First-principles data

According to r²SCAN, KAgO in Cmcm has a calculated bandgap of 1.12 eV.
According to HSE06, Rb2Li2SnO4 in P-1 has a calculated bandgap of 4.23 eV.
According to r²SCAN+rVV10, NiRhAs in P4/nmm has a calculated bandgap of 0.00 eV.
At the PBE level, ZrOF$_{2}$ (zirconyl fluoride) in C2/m shows a calculated bandgap of 3.87 eV.
At the PBE level, CsBeF3 in Pnma shows a calculated bandgap of 6.61 eV.
According to HSE06, LiMg$_{2}$NCl$_{2}$ in P-3m1 has a calculated bandgap of 4.08 eV.
According to PBE, LiCrVCl6 in P-31c has a calculated bandgap of 0.08 eV.
At the HSE06 level, LiTl$_{2}$CoCl$_{6}$ in Fm-3m shows a calculated bandgap of 2.37 eV.
According to HSE06, NaCaBi in Pnma has a calculated bandgap of 0.88 eV.
At the r²SCAN level, K$_{2}$SrHfO$_{4}$ in P2/c shows a calculated bandgap of 4.44 eV.
At the r²SCAN+rVV10 level, Na$_{3}$AgS$_{2}$ in Ibam shows a calculated bandgap of 2.66 eV.
At the PBEsol level, TmNi4In in F-43m (remark: 4f levels left out) shows a calculated bandgap of 0.00 eV.
According to PBE, Ti$_{2}$B$_{2}$N in R-3m (ISPIN = 1) has a calculated bandgap of 0.00 eV.
According to r²SCAN+rVV10, Ti$_{4}$Ta$_{5}$C$_{8}$F$_{2}$ in P-3m1 has a calculated bandgap of 0.00 eV.
According to r²SCAN, CsAsTeO$_{6}$ in P312 has a calculated bandgap of 3.71 eV.
At the r²SCAN level, Ba$_{2}$Al$_{3}$Si in P-6m2 shows a calculated bandgap of 0.00 eV.